DFT results

| formula | case | functional | remark | result |
|---|---|---|---|---|
| clean Si(111)-2×2 with adatoms | band of the rock of SiH3 bonded to Si (4 modes per cell) at the reacting site after the step Si2H6(g) → SiH3* + SiH3* (at an adatom and the nearest rest atom (bare Si and bare Si)), 1.5 nm² surface cell | r2SCAN+rVV10 | the product may have lower forms | position of the band's lowest-lying mode in the harmonic approximation 496 cm-1; harmonic vibrational frequency of the band's highest mode 522 cm-1 |
| polar orthorhombic (Pca21) HfO2 with La on 3.12% of the cation sites and Nb on 3.12% of the cation sites | σ = 0, one Hf30LaNbO64 SQS supercell, coherent polarization reversal with polar/spacer layer exchange | DFT-PBEsol | not checked against measurements | energy difference between the reversed and initial states at fixed dopant positions 0.5 meV per formula unit; ½ΔP on switching, c-axis component 53.5 μC/cm² |
| gas-phase dissociative electron attachment e⁻ + MoCp2(NH2) → MoCp2⁻ + NH2 | - | PBE0-D3(BJ)//ωB97X-D3(BJ) | not checked against measurements | thermochemical onset at 0 K 1.76 eV |
| amorphous InGaZnO4 | O atom (neighbours In at 2.05 Å (which has 5 O), In at 2.06 Å (5 O), In at 2.19 Å (6 O)), no defects, quench #4, broadening = 1 eV, energy calibrated to expt. ZnO peak | r2SCAN with half a core hole | not checked against measurements; a learned potential made the glass | oxygen K-edge photoabsorption cross section at peak 1 of 2 0.99 Mb; maximum cross-section σ_max of O K-edge absorption peak 2 of 2 0.92 Mb |